Simulation summary

[r2SCAN meta-GGA] Ga at a Σ = 19 (116)[1-10] symmetric tilt GB in body-centred cubic Mo, area per solute atom of 0.61 nm² (remark: only its sign was checked against measurements): change in ideal work of separation per segregant atom, Rice-Wang thermodynamic model, segregant at its most favourable site on either fracture surface (negative if embrittling) = -0.79 eV, solute-induced change in work of separation, with the solute at its most stable site on either fracture surface = -0.21 J/m2
[RPBE] Pt at the Σ5 (210)[001] symmetric tilt grain boundary in fcc Cu, one solute atom per 0.86 nm² (remark: only its sign in r2SCAN was checked against measurements): change in ideal work of separation per segregant atom, Rice-Wang thermodynamic model, segregant at its most favourable site on either fracture surface (negative if embrittling) = 0.15 eV